{"compound": "Si", "system": "Al_Si–Pt_Si center, net spin moment: 0 μB for charge +1, 1 μB for charge 0", "method": "hybrid DFT (HSE06)", "remark": "such values missed their lab check", "relaxation energy in charge state +1, from the equilibrium geometry of charge state 0 [eV]": 0.14, "S_HR in charge state +1, from the geometry of charge state 0": 10, "effective vibrational energy ħΩ of the charge +1 state along the +1/0 configuration coordinate [meV]": 13, "relaxation energy in charge state 0, from the equilibrium geometry of charge state +1 [eV]": 0.15, "S_HR in charge state 0, from the geometry of charge state +1": 11, "effective vibrational energy ħΩ of the charge 0 state along the +1/0 configuration coordinate [meV]": 13}
{"compound": "monoclinic HfO2", "space_group": "P21/c", "system": "vacancy of O next to interstitial H, on the O site with 3 Hf neighbours at a mean 2.08 Å, net spin 0 μB at charge +1 and 1 μB at charge 0", "method": "DFT (r2SCAN)", "remark": "one charge is never the lowest (negative U); such values missed their lab check", "relaxation energy in charge state +1, from the equilibrium geometry of charge state 0 [eV]": 0.86, "S_HR in charge state +1, from the geometry of charge state 0": 22, "effective vibrational energy ħΩ of the charge +1 state along the +1/0 configuration coordinate [meV]": 31, "effective vibrational energy ħΩ of the charge 0 state along the +1/0 configuration coordinate [meV]": 27}
{"compound": "α-quartz SiO2", "space_group": "P3221", "system": "C on Si's site next to a vacancy of O, net spin 1 μB at charge +1 and 0 μB at charge 0, in a metastable form at charge +1", "method": "DFT (r2SCAN)", "remark": "one charge is never the lowest (negative U); such values missed their lab check", "relaxation energy in charge state 0, from the equilibrium geometry of charge state +1 [eV]": 2.97}
{"compound": "α-Al2O3", "space_group": "R-3c", "system": "Hf on Al's site next to interstitial H, net spin 0 μB at charge +2 and 1 μB at charge +1, in a metastable form at charge +1", "method": "DFT (r2SCAN)", "remark": "one charge is never the lowest (negative U); the pair isn't bound at some charges; such values missed their lab check", "relaxation energy in charge state +2, from the equilibrium geometry of charge state +1 [eV]": 1.12, "S_HR in charge state +2, from the geometry of charge state +1": 15, "effective vibrational energy ħΩ of the charge +2 state along the +2/+1 configuration coordinate [meV]": 62, "effective vibrational energy ħΩ of the charge +1 state along the +2/+1 configuration coordinate [meV]": 61, "spectral width of the emission at T = 0 K (h⁺ capture, initial q = +1) [eV]": 0.69}
{"compound": "4H-SiC", "system": "Cl replacing C adjacent to vanadium replacing Si, in the hh configuration (C on h, Si on h), M = 2 μB (q = 0) and 3 μB (q = -1), metastable structure at q = 0", "method": "hybrid DFT (HSE06)", "remark": "the spin is unsure; depends on the cell's size; such values missed their lab check", "relaxation energy in charge state 0, from the equilibrium geometry of charge state -1 [eV]": 0.48, "S_HR in charge state 0, from the geometry of charge state -1": 8.2, "effective vibrational energy ħΩ of the charge 0 state along the 0/-1 configuration coordinate [meV]": 52, "relaxation energy in charge state -1, from the equilibrium geometry of charge state 0 [eV]": 0.32, "S_HR in charge state -1, from the geometry of charge state 0": 5.2, "effective vibrational energy ħΩ of the charge -1 state along the 0/-1 configuration coordinate [meV]": 53}